Computed values

## PtPd2NiSi4 (space group Pm, no. 6), [100] axis strained uniaxially by +2%
PBE results
N(E) within ~0.2 eV of EF: 0.287 states/eV per atom

## CrNbO4 (space group Cmmm)
r2SCAN results
N(E) within ~0.2 eV of EF: 0.049 states/eV per atom
spin polarisation near the Fermi level: 98.55 %
max. atomic spin moment ms: 2.791 Bohr magnetons

## NbSiC2 (space group P63mc, no. 186)
TPSS results
N(E) within ~0.2 eV of EF: 0.449 states/eV per atom

## Sb (space group I41/amd)
PBE results
N(E) within ~0.2 eV of EF: 0.543 states/eV per atom
avg. Fermi velocity vF: 13.63 10⁵ m/s

## InGaPBi (space group Pmm2, no. 25), same cell size and shape as InAlPBi
revTPSS results
remark: doubtful
N(E) within ~0.2 eV of EF: 0.115 states/eV per atom

## RuNbN2 (space group P3m1, no. 156), at 6 GPa
BLYP results
N(E) within ~0.2 eV of EF: 0.394 states/eV per atom
avg. Fermi velocity vF: 5.269 10⁵ m/s

## Ti4VC5 (space group R-3m, no. 166)
PBEsol results
N(E) within ~0.2 eV of EF: 0.250 states/eV per atom

## CdPtGe2O4 (space group Cm, no. 8)
r2SCAN+rVV10 results
N(E) within ~0.2 eV of EF: 0.225 states/eV per atom

## RhCuAl4 (space group P4/mmm, no. 123)
WC results
N(E) within ~0.2 eV of EF: 0.472 states/eV per atom

## MoAg (space group Cmmm, no. 65), ε_biax = -2.4% in the (100) plane, all other strains zero
PBEsol results
N(E) within ~0.2 eV of EF: 0.617 states/eV per atom
avg. Fermi velocity vF: 6.278 10⁵ m/s
ΔE vs. the undeformed cell: 24.26 meV/atom
average in-plane stress (tensile positive): -10.61 GPa

## TiTaC2 (space group R-3m), on the lattice of TiVC2
PBE results
N(E) within ~0.2 eV of EF: 0.264 states/eV per atom
avg. Fermi velocity vF: 7.428 10⁵ m/s

## Re2S3Se (space group P3m1, no. 156)
PBEsol results
N(E) within ~0.2 eV of EF: 0.737 states/eV per atom

## WMoN2 (space group Pmma, no. 51), [010] axis strained uniaxially by +1%
r2SCAN results
N(E) within ~0.2 eV of EF: 0.406 states/eV per atom
ΔE vs. the undeformed cell: 1.556 meV/atom
uniaxial stress σ (positive in tension): 5.089 GPa

## hcp Re (space group P63/mmc)
r2SCAN results
N(E) within ~0.2 eV of EF: 0.724 states/eV per atom

## Os2FeSn (space group Fm-3m, no. 225)
PBEsol results
N(E) within ~0.2 eV of EF: 0.909 states/eV per atom
avg. Fermi velocity vF: 2.991 10⁵ m/s
spin polarisation near the Fermi level: 23.92 %
Voigt–Reuss–Hill shear modulus: 95.00 GPa
Hill-averaged Young's modulus: 252.7 GPa
elastic stiffness constant C11: 336.6 GPa

## MnFePd3Ni3 (space group P-4m2, no. 115), (100) in-plane biaxial strain of -2.4%
PBEsol results
N(E) within ~0.2 eV of EF: 0.687 states/eV per atom
spin polarisation near the Fermi level: -37.97 %
max. atomic spin moment ms: 3.640 Bohr magnetons
ΔE vs. the undeformed cell: 11.88 meV/atom
average in-plane stress (tensile positive): -6.542 GPa

## CuAl4 (space group Ccce, no. 68), at 10 GPa
r2SCAN results
N(E) within ~0.2 eV of EF: 0.277 states/eV per atom

## Ti2SSe2Te, sheet
PBE results
N(E) within ~0.2 eV of EF: 0.318 states/eV per atom

## Mo2SeTe3, sheet, +0.75% biaxial strain in its plane
LDA results
N(E) within ~0.2 eV of EF: 0.294 states/eV per atom
ΔE vs. the undeformed cell: 1.351 meV/atom
average in-plane stress (tensile positive): 1.545 N/m

## Mo2Nb2CN3 (space group I4/mmm, no. 139), at 10 GPa
PBEsol results
N(E) within ~0.2 eV of EF: 0.532 states/eV per atom

## CsBi2 (space group Fd-3m, no. 227)
PBEsol results
remark: doubtful
N(E) within ~0.2 eV of EF: 0.705 states/eV per atom

## GeGa2S4 (space group R-3m, no. 166)
r2SCAN+rVV10 results
N(E) within ~0.2 eV of EF: 0.127 states/eV per atom

## TiTaNbMo3 (space group Cmm2), +2.25% shear strain between [001] and [010]
PBE results
N(E) within ~0.2 eV of EF: 0.961 states/eV per atom

## FeNiGe (space group P63/mmc), +2.4% biaxial strain in the (11-20) plane, other dimensions held
PBE results
N(E) within ~0.2 eV of EF: 0.849 states/eV per atom
spin polarisation near the Fermi level: -52.24 %
max. atomic spin moment ms: 2.459 Bohr magnetons
ΔE vs. the undeformed cell: 9.228 meV/atom
average in-plane stress (tensile positive): 6.008 GPa

## LaZn2 (space group Imma, no. 74)
r2SCAN results
N(E) within ~0.2 eV of EF: 0.796 states/eV per atom

## 4H hexagonal Ag
r2SCAN+D3(BJ) results
N(E) within ~0.2 eV of EF: 0.262 states/eV per atom
avg. Fermi velocity vF: 14.34 10⁵ m/s
relative total energy (R-3m phase taken as zero): 0.63 meV/atom

## BaPbRu2O6 (space group I-42m)
r2SCAN results
N(E) within ~0.2 eV of EF: 0.261 states/eV per atom
spin polarisation near the Fermi level: -79.22 %
max. atomic spin moment ms: 1.380 Bohr magnetons

## CaYAl8 (space group Cmmm), +1.2% uniaxial strain along [010]
r2SCAN results
N(E) within ~0.2 eV of EF: 0.506 states/eV per atom

## Sc4O3Te3 (space group P2/m, no. 10)
PBE results
N(E) within ~0.2 eV of EF: 0.494 states/eV per atom

## HfZr2WC4 (space group Cm, no. 8)
rev-vdW-DF2 results
N(E) within ~0.2 eV of EF: 0.298 states/eV per atom

## In (space group P63/mmc)
revPBE results
N(E) within ~0.2 eV of EF: 0.417 states/eV per atom

## GeSb2S4 (space group R-3m)
LDA results
N(E) within ~0.2 eV of EF: 0.405 states/eV per atom